SiO2 on Si(110), Si atom (bonded to 1 H at 1.70 Å and 4 Si at 2.33 to 2.54 Å; bonded to the added H; 6.8 Å into the Si from the interface) at interstitial H (charge -1; 8.2 Å into the Si from the interface) in a stack by PBEsol ΔSCF on HSE06 geometries (remark: atoms' shifts narrowly missed their lab check; one small model of the interface; the frozen core made Si's shifts 12% too large in test molecules) -> silicon 2p core-electron binding energy relative to its average inside the Si with the defect absent -0.41 eV, Si 2p core-level shift in the initial-state approximation, relative to the average for atoms inside the silicon in the absence of the defect -0.44 eV, screening contribution to the Si 2p binding-energy shift with respect to the average inside the silicon without the defect 0.03 eV
diamond cubic Si (space group Fd-3m), germanium at a substitutional site paired with a silicon self-interstitial, charge +2, atom: Si with 9 Si at 2.46 to 2.78 Å and 1 Ge at 2.80 Å, part of the defect by HSE06 ΔSCF on r2SCAN geometries (remark: such values missed their lab check; one k-point can split like atoms by about 0.3 eV; the frozen core may make Si's shifts 10 to 20% too large) -> Si 2p XPS chemical shift relative to the defect-free host 2.14 eV
SiO2/4H-SiC(11-20) interface, Si atom (bonded to 3 O at 1.62 to 1.64 Å and 1 C at 1.80 Å; bonded to the added C; 2.7 Å into the amorphous SiO2 from the interface) at interstitial C (charge -1; spin moment 1 μB; 4.5 Å into the amorphous SiO2 from the interface) in a stack by PBEsol ΔSCF on HSE06 geometries (remark: atoms' shifts narrowly missed their lab check; one small model of the interface; the mean of any spin-split line; the frozen core made Si's shifts 12% too large in test molecules) -> XPS binding-energy shift of Si 2p from the same atom's defect-free value -1.66 eV